{"compound": "(2×2)-O/Ru(0001) (0.25 ML, hcp hollow)", "system": "surface Ru atom (bonded to 9 Ru, and to O of the adsorbate; 1.2 Å below the adsorbate-free surface's top heavy atom; one of 2 alike) beside intact adsorbed Hf(OMe)4, 0.99 nm⁻² coverage", "method": "RPBE ΔSCF on r2SCAN+rVV10 geometries", "remark": "its lab check passed, but had no case like this", "Ru 3d5/2 core-level binding energy relative to EF (calibrated against one experimental peak) [eV]": 279.79, "XPS chemical shift of Ru 3d5/2 from the substrate component [eV]": -0.21}
{"compound": "the Σ17 (530)[001] symmetric tilt grain boundary in fcc Al", "method": "RPBE", "remark": "the same calculation in r2SCAN missed its lab check", "grain boundary energy per unit area [J/m2]": 0.470}